Simulation summary

CaCoN (P42/mmc); PBEsol; shear modulus 63 GPa; Young's modulus 160 GPa
CuO₂Ti (Pmma, #51); r²SCAN+U; energy of formation -2.43 eV/atom
Cu5InTe4 (Pm); r²SCAN+rVV10; calculated band gap 0.00 eV
B₂Be₃C (Pnma, #62), (401) slab; r2SCAN; ionization energy 3.35 eV
AlVO2(BO3) (P-1); r²SCAN+U (remark: the magnetic order is undecided); largest atomic moment 0.78 μB; magnetisation 0.00 T; lead of parallel spins over the best other order 0.0 meV per magnetic atom
CuFeSeS (I212121); r²SCAN+rVV10; energy of formation -0.43 eV/atom
Be₂CO₃Sc₂ (P2₁, #4); r2SCAN; net moment 0.00 μB/atom
Mn3CoSi4 (R3), (11-23) surface; r2SCAN; surface energy 1.82 J/m2
Li₄MnO₇Si₂ (Cc, #9); HSE06; calculated band gap 5.03 eV
Be4P2Te (I-4m2); diffusion Monte Carlo on cohesion (with LDA's fixed nodes, against r²SCAN+rVV10); correction by diffusion Monte Carlo to the cohesive energy -0.34 eV per atom
CFe₂MnV₃ (Fd3̄m, #227); PBEsol; density 7.36 g/cm³; energy above competing phases 28 meV/atom; states at Fermi level 0.84 per eV per atom
TaNbO4 (Pc); r2SCAN; density 7.99 g/cm³; energy above competing phases 48 meV/atom; cohesive energy 7.12 eV/atom